Simulation summary

| Compound | Symmetry | System | experiment | Theory | Remark | Calculated band gap [eV] |
|---|---|---|---|---|---|---|
| wurtzite ZnSe | P63mc | - | band gap = 2.83 eV (wurtzite, 300 K, direct) | DFT (PBEsol) | - | 1.27 |
| orthorhombic O3Y2 | Pbcn | lattice fixed to that of In2O3 | unstrained O3Y2 (Ia-3): band gap = 5.8 eV | HSE06@PBE | - | 6.35 |
| NaCl-type IRb | - | at a pressure of 0.5 GPa | IRb (rock salt, Fm-3m) at ambient pressure: band gap = 6.3 eV (mostly low-temperature values) | PBEsol+SOC | - | 3.47 |
| trigonal SZn | P3m1 | - | SZn (phase not stated): band gap = 3.8 eV (direct) | PBE+D3 | - | 2.16 |
| MoSeTe | - | nanosheet | - | HSE06 hybrid DFT | doubtful: the gap is so narrow that the bands may be crossed or inverted | 0.09 |
| rhombohedral BaO6SrTi2 | R3m | (0001) in-plane biaxial strain of +1% | Ba0.5Sr0.5TiO3 (alloy, Pm-3m): optical gap = 3.96 eV (film) | DFT (PBEsol) | - | 2.13 |
| orthorhombic Ba3O9Sn2Zr | Cmmm | - | - | SCAN | - | 2.33 |
| monoclinic Al8As7Sb | Pm | (001)-plane biaxial strain: +2%, cell clamped out of plane | - | r2SCAN meta-GGA | - | 1.59 |